Computed values

compound; case; functional; remark; result
amorphous 1:3:6 indium-gallium-zinc oxide; "O atom (bonded to 4 Zn; 3.51 Å from the defect) at interstitial H (charge -1; as a hydroxyl; nearest metals Zn at 2.4 Å, Zn at 2.4 Å, In at 2.6 Å, Zn at 2.7 Å and Zn at 2.7 Å)"; DFT-r2SCAN; "such values missed their lab check; a learned potential made the glass; metals trap two of the electrons, and in HSE06 such forms are almost never as stable as charge +1"; "¹⁷O QCC (C_Q) 1.66 MHz; η_Q 0.81"
a-SiO2 slab with 4.1 surface OH per nm²; "bis(tert-butylimido)bis(dimethylamido)molybdenum adsorbed on a full inhibitor layer of (dimethylamino)trimethylsilane (bound by SiMe3(NMe2) + H* → SiC3H9* + C2H7N; 2.8 per nm²), less one molecule per cell,, A = 1.45 nm² per cell"; transition-state theory on ωB97M-V//r2SCAN+rVV10; "not checked against measurements; one patch of a glass that a learned potential made; the slab has a lower form; with estimated vibrations"; "log10 of the first-order rate constant for molecular desorption in s⁻¹ at 150 °C 10.8; log10 of the first-order rate constant for molecular desorption in s⁻¹ at 250 °C 12.5"
homogeneous gas reaction in which Pt(CH2CHCH2)2 oxidatively adds H2 to afford PtH2(CH2CHCH2)2; -; r2SCAN-D4//ωB97X-D3(BJ); the same calculation in ωB97M-V missed its lab check on transition metals' reaction enthalpies; H(products) − H(reactants) at 298 K 22.0 kJ/mol
splitting of surface-bound N2H4 into surface-bound NH2NH and H on the ruthenium (0001) surface already carrying 1.9 cyclopentadienyl ligands per square nanometer; in-plane cell area 1.59 nm²; harmonic transition-state theory on r2SCAN+rVV10//rev-vdW-DF2; the same calculation in rev-vdW-DF2 missed its lab check on clean surfaces' barriers; "log10 of the forward rate constant in s⁻¹ at 200 °C 6.3; log10 of the forward rate constant in s⁻¹ at 300 °C 7.6; log10 of the forward rate constant in s⁻¹ at 400 °C 8.5; log10(k_rev/s⁻¹) at 300 °C, per site at unit coverages -1.0"